DFT results

| Formula | Space group | Case | Method | Result |
|---|---|---|---|---|
| rhombohedral Ba3ZnO4 | R-3c | - | r2SCAN | lattice constant a 7.905 Å; lattice constant c 16.53 Å |
| monoclinic ordered In0.75Al0.25As | Pm | cadmium atom occupying an aluminum lattice site (Cd_Al) (site 1 of 2), 1 in 4 | r2SCAN | lattice constant a 8.528 Å; lattice constant b 4.281 Å; lattice constant c 11.96 Å; mean distance from the doped site to its 4 nearest neighbours 2.640 Å; change in volume per atom 1.154 % |
| tetragonal ordered Y4Ge2.5Sn0.5 | I-4 | - | r2SCAN | lattice constant a 8.949 Å; lattice constant c 8.887 Å |
| hexagonal Fe3In | P63/mmc | - | r2SCAN | lattice constant a 5.496 Å; lattice constant c 4.320 Å; density 8.298 g/cm³; mean distance to the nearest neighbour 2.536 Å |
| trigonal Rh2NiZn3 | P-3m1 | gallium atom occupying a zinc lattice site (Ga_Zn) (next to 1 Ni, 7 Rh and 6 Zn), 1 in 18 | r2SCAN | lattice constant a 4.164 Å; lattice constant c 10.21 Å; mean distance from the doped site to its 14 nearest neighbours 2.736 Å; change in volume per atom 0.051 % |
| orthorhombic V2WSi6 | C222 | - | r2SCAN | lattice constant a 4.580 Å; lattice constant b 7.906 Å; lattice constant c 6.368 Å; density 6.542 g/cm³; mean distance to the nearest neighbour 2.475 Å; mean distance from Si to its 10 nearest neighbours 2.582 Å |
| orthorhombic Al4GeSiO10 | Amm2 | - | r2SCAN | lattice constant a 9.267 Å; lattice constant b 3.553 Å; lattice constant c 9.257 Å |
| monoclinic AsSe2 | C2/m | - | HSE06+D3 | lattice constant a 14.99 Å; lattice constant b 3.829 Å; lattice constant c 5.713 Å; density 4.989 g/cm³; mean distance to the nearest neighbour 2.363 Å; β of the conventional cell 109.0 ° |